compound  space group  functional  ratio of absorption cross-section to particle volume for a small sphere suspended in water at wavelengths of 400 to 700 nm [μm²/μm³]  ratio of absorption cross-section to particle volume for a small sphere suspended in water at wavelengths of 700 to 1350 nm [μm²/μm³]
BMnSi  P21/m  DFT (r2SCAN)  7.5  2.9
MgY2Zn2  P4/mbm  DFT (r2SCAN)  27  7.2
Nb2Ru9V  P4/mmm  DFT (r2SCAN)  7.4  2.9
BaPt6Sb4  I-42m  DFT (r2SCAN)  16  5.7
Hf5P2Te4  R-3m  r2SCAN+rVV10  14  5.4
B3H12Th  Fm-3c  DFT (r2SCAN)  3.0  30
NdPdCd2  Cmcm  DFT (r2SCAN)  16  6.3
TiGa6  P63/mmc  DFT (r2SCAN)  9.8  4.1
Ru3SiY2  P63/mmc  DFT (r2SCAN)  14  4.1
IrMg2Zn3  R-3m  DFT (r2SCAN)  15  5.8
Au4InMg2Zn  R-3m  DFT (r2SCAN)  8.4  2.7
CaLaNiSi  R3m  r2SCAN+rVV10  27  7.6
Ba5In3Sr  P63/mcm  DFT (r2SCAN)  25  7.2
In3Te  Imma  r2SCAN+rVV10  11  4.4
AuGeMg4  P4/mmm  DFT (r2SCAN)  21  6.5
AgTe  C2/m  r2SCAN+rVV10  18  6.4
delta-dinickel silicide  -  DFT (r2SCAN)  19  6.0
BGdNi4  P6/mmm  DFT (r2SCAN)  16  4.4
HoWC2  Pnma  DFT (r2SCAN)  14  6.9
Fe4MoRu  F-43m  DFT (r2SCAN)  9.7  3.1
NiPtRhTi  Pmmm  DFT (r2SCAN)  6.4  2.1
AgAl2La  R-3m  DFT (r2SCAN)  15  4.6
InNbNiSe3  P21/m  DFT (r2SCAN)  10  3.4
Cu2LiO3  Pmmn  DFT (r2SCAN)  20  5.4